Computed values

AlCl3 on amorphous HfO2 (6.7 F per nm²) (not dissociated, surface concentration 0.84E14 cm-2) was studied in ωB97M-V//r²SCAN+rVV10 (remark: not checked against measurements; one small patch, and a learned potential made the glass; counts from the monomer, though the vapour can be largely dimers; the surface is metastable, as it has a lower form), where its adsorption energy (negative if bound) equals -2.29 eV.